Computed values

| compound | case | method | remark | result |
|---|---|---|---|---|
| amorphous form of InGaZnO4 | Zn atom (bonded to 5 O; to 4 O without the defect; 3.82 Å from the defect) at interstitial H (charge -1; as H on metal; nearest metals Zn at 1.8 Å, In at 1.8 Å, In at 2.6 Å, In at 3.2 Å and Ga at 3.3 Å) | LAK on r2SCAN geometries | such values missed their lab check; a learned potential made the glass; usually not the lowest form at this charge; includes a lasting rearrangement of the glass | C_Q(⁶⁷Zn) -23.2 MHz |
| amorphous mixed oxide of indium, gallium and zinc in the atomic proportions 1:3:6 | Zn atom (bonded to 4 O; 3.85 Å from the defect) at interstitial H (charge -1; as H on metal; nearest metals Zn at 1.6 Å, Zn at 1.7 Å, Ga at 2.3 Å, Zn at 2.9 Å and Zn at 3.0 Å) | r²SCAN | such values missed their lab check; a learned potential made the glass; usually not the lowest form at this charge | C_Q(⁶⁷Zn) 31.6 MHz; asymmetry ηQ of the quadrupole coupling tensor 0.79 |
| a-In-Zn-O (cation ratio In:Zn = 1:3) | Zn atom (bonded to 4 O; 2.86 Å from the defect) at an O vacancy holding one H (charge -1; as H on metal; the missing O was bonded to 1 In and 3 Zn; nearest metals Zn at 1.9 Å, Zn at 2.0 Å, Zn at 2.1 Å, In at 2.1 Å and Zn at 3.0 Å) | HSE06 on r2SCAN geometries | such values missed their lab check; a learned potential made the glass; it may ionize in a larger cell; metals trap two of the electrons, and in HSE06 such forms are almost never as stable as charge +1 | C_Q(⁶⁷Zn) 14.6 MHz |
| amorphous mixed oxide of indium, gallium and zinc in the atomic proportions 1:1:4 | Zn atom (bonded to 4 O; 2.49 Å from the defect) at an O vacancy holding two H (charge +2; as one H on metal and a hydroxyl; the missing O was bonded to 1 Ga and 2 Zn; nearest metals Ga at 1.8 Å, Zn at 1.9 Å, Zn at 2.9 Å, Ga at 3.3 Å and Zn at 3.4 Å) | HSE06 on r2SCAN geometries | such values missed their lab check; a learned potential made the glass; the sign means little, as η is near 1 | C_Q(⁶⁷Zn) -12.7 MHz |
| amorphous mixed oxide of indium, gallium and zinc in the atomic proportions 1:1:2 | Zn atom (bonded to 4 O at 1.92 to 2.00 Å), defect-free, quenched sample 5 | r²SCAN | such values missed their lab check; a learned potential made the glass | C_Q(⁶⁷Zn) 24.0 MHz; asymmetry ηQ of the quadrupole coupling tensor 0.61 |
| amorphous In-Zn oxide (In:Zn = 1:2) | Zn atom (bonded to 5 O at 1.99 to 2.20 Å), defect-free, quenched sample 1 | r²SCAN | such values missed their lab check; a learned potential made the glass | C_Q(⁶⁷Zn) 8.0 MHz; asymmetry ηQ of the quadrupole coupling tensor 0.82 |